Task: estimate the r2SCAN+rVV10 result for NaBaBO3 (space group #12).
Answer: bulk modulus 77 GPa

Q: What does PBEsol+DMFT at 600 K with a fixed double counting give for MnCo3Ga4 (space group #139) (double counting: fixed, bands: pbesol, kelvin: 600)?
A: The magnetic ions' share of the states at the poorer edge of the gap by DMFT, taken as 0 if there is no gap or a wide band sets it is 0.00 % and the mean lasting moment of the Mn atoms by DMFT is 1.49 μB.

Task: estimate the r2SCAN result for Sr3Ni7N4 (space group #71).
Answer: bulk modulus 105 GPa

Task: estimate the r2SCAN+rVV10 result for wurtzite GaAs (space group #186).
Answer: relative energy of the rock-salt form 373 meV per atom

Task: estimate the r2SCAN result for W6Fe7 (space group R-3m).
Answer: magnetic moment 0.00 μB per atom

Task: estimate the the RPA on the spins' coupling (on r2SCAN+U's orbitals) result for YMnFeO5 (space group Pbam).
Answer: lead of parallel spins by the RPA -61 meV per magnetic atom and coupling across one anion by the RPA -15.3 meV

Task: estimate the G₀W₀@r2SCAN result for Tl2S3 (space group #9).
Answer: least direct gap by G0W0 from r2SCAN 1.99 eV and excess of the least direct gap over the band gap by G0W0 from r2SCAN 0.00 eV

Q: What does r2SCAN+rVV10 give for a (001) slab of Hf2ZrN4 (space group #63)?
A: The ionization energy is 5.38 eV.

Q: What does a photovoltaic cell's simulation (drift-diffusion, with HSE06's gap and AMSET on r2SCAN's bands) give for Mg3ZnTe4 (space group #215)?
A: The cell efficiency under the lamp is 4.1 %, the fill factor under the lamp is 84 %, the short-circuit current per watt under the lamp is 33 mA/W and the open-circuit voltage under the lamp is 1.49 V.

Task: estimate the r2SCAN result for a (10-12) slab of Ti2Mn3Si (space group #194).
Answer: work function 3.68 eV

Q: What does HSE06 give for Ag2CdSiTe4 (space group #121)?
A: The calculated least direct gap is 1.11 eV.

Task: estimate the HSE06 result for As4S5 (space group P21/m).
Answer: calculated least direct gap 2.78 eV

Task: estimate the r2SCAN result for the (210) surface of Ca3ZnO (space group Pm-3m).
Answer: work function 2.85 eV

Task: estimate the r2SCAN result for a (110) slab of GdAsO3 (space group #14).
Answer: surface energy 0.50 J/m²

Q: What does r2SCAN give for Nb2AlC MAX phase?
A: The density is 6.41 g/cm³, the cohesive energy is 6.61 eV/atom and the states at Fermi level is 0.39 per eV per atom.
Experiment gives it a density of 6.34 g/cm³ (polycrystal).

Task: estimate the r2SCAN+rVV10 result for LiYAsH (space group #129).
Answer: formation energy -1.07 eV per atom

Task: estimate the r2SCAN+rVV10 result for CaZn(CO3)2 (space group R-3).
Answer: bulk modulus 110 GPa

Q: What does r2SCAN give for Mn2FeIrP2 (space group Pmc21)?
A: The magnetic moment is 0.00 μB per atom.

Task: estimate the r2SCAN result for Ni3Sn-type UPt3.
Answer: density 19.17 g/cm³, energy above competing phases -67 meV/atom, cohesive energy 6.51 eV/atom and states at Fermi level 1.11 per eV per atom
Experimentally, UPt3 (P63/mmc) has a density of 19.43 g/cm³ (DO19 type, X-ray density, X-ray diffraction).

Task: estimate the PBEsol result for a (011) slab of MnCoSi2 (space group #4) (spin polarization neglected).
Answer: surface energy 2.60 J/m²

Task: estimate the r2SCAN+U result for Cu5V2O10 (space group #2).
Answer: shear modulus 36 GPa and Young's modulus 92 GPa

Task: estimate the r2SCAN result for Rb2B2Se7 (space group #15).
Answer: formation energy -0.62 eV per atom

Q: What does PBEsol+DMFT at 600 K with a fixed double counting, paramagnetic give for MnFe3Al4 (space group P4/mmm)?
A: The paramagnet's gap by DMFT is 0.0 eV, the largest instantaneous local moment along one axis by DMFT is 2.89 μB and the paramagnet's largest lasting local moment along one axis by DMFT is 2.45 μB.

Task: estimate the r2SCAN+rVV10 result for henmilite (Ca2Cu[B(OH)4]2(OH)4).
Answer: bulk modulus 48 GPa